Calculated properties

MgSc3Ru2 (P4/mmm) by PBEsol (remark: doubtful) -> density of states within about 0.2 eV of the Fermi level 0.658 states/eV per atom
rhombohedral LiScSn2O6 (R3), lattice parameters set to LiAlSn2O6 values by r2SCAN -> static dielectric constant 11.4
tetragonal iron disilicide (P4/mmm) by r2SCAN -> lattice constant a 2.680 Å, lattice constant c 5.108 Å, density 5.072 g/cm³, mean distance to the nearest neighbour 2.340 Å, shortest distance from Fe to its first shell of neighbours 2.347 Å, longest distance from Fe to its first shell of neighbours 2.347 Å [expt.: a = 2.69, c = 5.13 Å (α), density 4.74 g/cm³ (tetragonal, 298 K)]
orthorhombic GeSi3 (Pmma), uniaxial strain ε = +2% along [100] by r2SCAN -> longest distance from Si to its first shell of neighbours 2.392 Å, mean transverse strain -0.396 %